Calculated properties

theta-alumina in C2/m, monoclinic, gallium–vacancy complex (Ga(Al)–V(O)), charge +1, spin 1/2, on the Al site with 4 O at a mean 1.77 Å and the O site with 3 Al at a mean 1.83 Å, about Cs symmetry, nucleus: O with 3 Al at 1.75 to 1.89 Å, 3.12 Å from the atom with the most spin, mean of 2 alike by DD-PBE0 on HSE06 geometries (remark: this charge is never the stable one) → a_iso(¹⁷O) -9.64 MHz, ¹⁷O anisotropic hfi parameter (A∥ − a)/2 -2.58 MHz, e²qQ/h for ¹⁷O 2.73 MHz, site spin magnetisation (Voronoi-cell integration) 0.024 electrons
monoclinic HfO2 in P21/c, N on O's site next to Nb on Hf's site, charge +1, spin 1/2, on the O site with 3 Hf at a mean 2.08 Å, about C1 symmetry, nucleus: O with 3 Hf at 2.17 to 2.27 Å and 1 Nb at 2.20 Å, 2.85 Å from the atom with the most spin by DD-PBE0 on HSE06 geometries (remark: this charge is never the stable one) → a_iso(¹⁷O) -7.67 MHz, ¹⁷O anisotropic hfi parameter (A∥ − a)/2 -3.92 MHz, e²qQ/h for ¹⁷O -1.69 MHz, site spin magnetisation (Voronoi-cell integration) 0.023 electrons
baddeleyite (zirconia), calcium–tantalum complex (Ca(Zr)–Ta(Zr)), charge 0, spin 1/2, about C1 symmetry, nucleus: O with 3 Zr at 2.06 to 2.23 Å, 2.61 Å from the atom with the most spin by r²SCAN on HSE06 geometries (remark: this charge is never the stable one; in a test radical the isotropic part was over 25% off the all-electron value) → a_iso(¹⁷O) -19.6 MHz, ¹⁷O anisotropic hfi parameter (A∥ − a)/2 -15.4 MHz